Simulation summary

With r²SCAN+rVV10, we obtain for Y3GeSe2 (103) [Immm] a vacuum work function of 3.02 eV.

With DFT-r2SCAN, we obtain for the (013) surface of TcNi2 [Immm] (no spin) a surface energy γ of 2.64 J m⁻².

With DFT-r2SCAN, we obtain for KNaZnAs2O7 [P21/c] a formation enthalpy of -1.70 eV/atom.

Calculations on As4Te5Se [Cm] with r²SCAN+rVV10 yield a formation enthalpy of 0.00 eV/atom.